Simulation summary

Task: estimate the r2SCAN meta-GGA result for a S_O center (2-fold site) in cubic indium germanate (1/28 substitution).
Answer: substitution energy 4.05 eV

Task: estimate the HSE06 hybrid DFT result for W substituting for In in rock-salt InSe (space group Fm-3m) (1 in 16) (remark: doubtful: it includes the strain energy of another functional's geometry).
Answer: substitution energy 1.70 eV

Task: estimate the HSE06 hybrid DFT result for an Ag_Ni center (10-fold site) in Ni₃CoGeSi₃ (space group Pmm2) (1/12 substitution) (remark: doubtful: it includes the strain energy of another functional's geometry).
Answer: substitution energy 2.39 eV

Task: estimate the DFT-LDA result for an Y_Zr center in Ru₃ZrC (space group Pm3̄m) (1/8 substitution) (remark: doubtful: it includes the strain energy of another functional's geometry).
Answer: substitution energy 0.38 eV

Q: What does MACE-MPA-0 (machine-learned potential) give for As substituting for S (site 4 of 7) in NbW3S7Se (space group Cm) (1 in 14) (remark: doubtful: it includes the strain energy of another functional's geometry)?
A: The substitution energy is 1.49 eV.

Task: estimate the r2SCAN+rVV10 result for an In_Ti center (site 2 of 2) in Ti₄PbZnN₂ (space group P6̄m2) (1/16 substitution).
Answer: substitution energy 4.23 eV

Q: What does r2SCAN+D3(BJ) give for a Sn_In center (site 1 of 4) in ordered InSe₀.₅S₀.₅ (space group P6₃mc) (1/24 substitution)?
A: The substitution energy is 1.56 eV.

Q: What does HSE06 hybrid DFT give for Cd substituting for Pd in Y3Ir2Pd (space group C2/m) (1 in 4)?
A: The substitution energy is 1.60 eV.

Task: estimate the HSE06 hybrid DFT result for a Cu_Mg center in ordered Mg₀.₅Hg₀.₅O (space group R3̄m) (1/13 substitution) (remark: doubtful: it includes the strain energy of another functional's geometry).
Answer: substitution energy 4.85 eV

Task: estimate the MACE-MPA-0+D3(BJ) (machine-learned potential) result for a S_P center in In₃NP₂ (space group Imm2) (1/10 substitution).
Answer: substitution energy -0.73 eV

Q: What does SevenNet-l3i5 (machine-learned potential) give for Cl substituting for Se (site 3 of 3) in Mg2Zn4S3Se3 (space group Pm) (1 in 6)?
A: The substitution energy is 0.00 eV.

Q: What does r2SCAN meta-GGA give for a Pd_Mo center in MoP₂ (molybdenum diphosphide) (space group Cmc2₁) (1/12 substitution)?
A: The substitution energy is 2.29 eV.

Q: What does r2SCAN+D3(BJ) give for an I_Cl center (site 2 of 2) in InClBr₂ (space group P1) (1/8 substitution)?
A: The substitution energy is 0.78 eV.

Q: What does optB88-vdW give for an In_Ga center in GaZnIr₂ (space group Fm3̄m) (1/8 substitution) (remark: doubtful: it includes the strain energy of another functional's geometry)?
A: The substitution energy is 1.05 eV.

Task: estimate the r2SCAN meta-GGA result for Ga substituting for Ge (site 2 of 2) in Ge2ZrTiO6 (space group R3m) (1 in 6).
Answer: substitution energy 0.51 eV

Q: What does r2SCAN meta-GGA give for an As_Ge center in Sr₄GeTeI₂ (space group P2/m) (1/4 substitution)?
A: The substitution energy is -1.58 eV.